## InSe₂ (C2/m)
the single-layer tool (HSE06, on r²SCAN+rVV10's structure) results
band gap of a free layer in HSE06: 1.32 eV

## Tl₂Ge₅S₆ (P2₁/c)
DFT-HSE06 results
band gap of a free layer in HSE06: 1.65 eV

## orthorhombic PbO
DFT-HSE06 results
band gap of a free layer in HSE06: 3.69 eV

## SrPb2SbAs (R3m)
DFT-HSE06 results
band gap of a free layer in HSE06: 0.70 eV